Simulation summary

When Ge5Te6 [R-3m] is calculated with r²SCAN+D4 (remark: with most of the surface rearranged), the elongation of the equilibrium crystal shape is 1, the flatness of the Wulff construction is 1.92, the surface area fraction of the dominant form on the equilibrium crystal shape is 55 %, the mean specific surface energy of the Wulff polyhedron is 0.22 J/m^2 and the ΔE_f (5 nm particle) is 0.030 eV atom⁻¹.

When BaCaGdNbO6 [P222, orthorhombic] is calculated with HSE, the calculated energy gap is 4.6 eV.

When the (221) surface of ZrPd3 [Pm-3m] is calculated with r²SCAN, the specific surface energy is 1.9 J/m^2.

We ran r²SCAN on B2Ru2Si [Cmmm, orthorhombic] and found that its magnetic moment is 0.0 μB/atom.

We ran r²SCAN+rVV10 on the (1 1 0) facet of Au3Pb2 [Fdd2, orthorhombic] and found that its E_vac − E_F is 4.0 eV.

When TlSbCl4 [P21/c] is calculated with HSE, the calculated lowest direct bandgap is 4.25 eV.

When MgNi3Rh3P4 [P-6m2] is calculated with GGA-PBEsol, the mass density is 7.59 g/cc, the energy relative to the most stable decomposition products is 21 meV per atom and the total DOS at the Fermi energy is 0.41 per eV per atom.

We ran r²SCAN on BaCu4Ge2 [R-3m, rhombohedral] and found that its ΔH_f is -0.2 eV atom⁻¹.

We ran r²SCAN on B3HfNb [Cmcm, orthorhombic] and found that its compression modulus is 265 GPa.

We ran G0W0 from r²SCAN on BeHg2Te3 [Cmc21, orthorhombic] and found that its bandgap calculated with G0W0 is 1.35 eV.

When the (1 0 0) facet of AlInSb2 [P-4m2, tetragonal] is calculated with r²SCAN+rVV10, the electron affinity at the semilocal level is 3.78 eV and the ionization potential (semilocal DFT) is 4.83 eV.

We ran r²SCAN on the (001) surface of VFe6Ge [P4/mmm] and found that its COOH adsorption energy (r2SCAN) is -1.67 eV, its HCOO adsorption energy (r2SCAN) is -2.77 eV and its adsorption energy of COOH relative to that of HCOO at the r²SCAN level is 1.101 eV.

When Ho2InNi2 [P4/mbm, tetragonal] is calculated with r²SCAN, the lowest antisite pair formation energy is 1.82 eV.

We ran r²SCAN on the (10-10) facet of CGa4N3Ti8 [P-3m1, trigonal] (remark: on (10−10), O next to Ti, H to Ga and Ti) and found that its ΔE‡_diss(H2O*, r²SCAN) is 0.34 eV, its dissociative chemisorption energy of H2O with fragments on neighbouring sites at the r²SCAN level is -2.25 eV and its transition-state (TS) energy for H2O splitting at the r2SCAN level is -0.546 eV.

We ran r²SCAN on a neutral Va_N center in N4YZr3 [C2/m, monoclinic] and found that its net magnetic moment of the vacancy supercell relative to the pristine supercell is 0.00 μ_B.

We ran HSE on C4S2F12 [P21/c] and found that its calculated energy gap is 5.8 eV.

We ran r²SCAN on the (101) surface of CaPt2AlSi [P4/nmm] and found that its specific surface energy is 1.2 J/m^2.

We ran r²SCAN on GeHg2O4 [Pnma, orthorhombic] and found that its calculated energy gap is 0.4 eV.

We ran GW (G0W0 from r²SCAN) on HgMgP4Sn2 [I-4, tetragonal] (start: r²SCAN) and found that its calculated energy gap is 1.4 eV.

We ran r²SCANh on Ba16O40Te7W [P-1, triclinic] and found that its calculated band gap with SOC is 4.36 eV, its mass density is 6.44 g/cc and its energy relative to the most stable decomposition products is 53 meV per atom.

We ran r²SCAN on indium tellurate [P321, trigonal] and found that its mean linear thermal expansion coefficient at room temperature within the full quasi-harmonic approximation (r2SCAN) is 5.0 ×10⁻⁶ K⁻¹ and its proportion of the positive part of the thermal expansion coefficient α at room temperature cancelled by phonons with Grüneisen parameter γ < 0, from the r2SCAN functional is 0.00 %.

We ran r²SCAN on ilmenite-type lithium metaarsenate [R-3, rhombohedral] and found that its shear modulus is 53 GPa and its Young's modulus (Y) is 137 GPa.

We ran r²SCAN on Ga3VO7 [R3m] and found that its mass density is 4.73 g/cc, its energy relative to the most stable decomposition products is 22 meV per atom and its atomisation energy per atom is 5.21 eV atom⁻¹.

We ran r²SCAN on Mn4O13Sr7 [P21/c, monoclinic] and found that its mass density is 5.16 g/cc, its energy relative to the most stable decomposition products is 19 meV per atom and its atomisation energy per atom is 5.32 eV atom⁻¹.